DFT results

Within MEAM (force field), intermetallic Pt$_3$Fe (P4/mmm) (+3.6% biaxial (001) strain at constant perpendicular cell length) is found to have a total energy per atom referenced to zero strain of 56.18 meV/atom and a direction-averaged in-plane stress σ$_{ip}$ (positive for tension) of 15.92 GPa.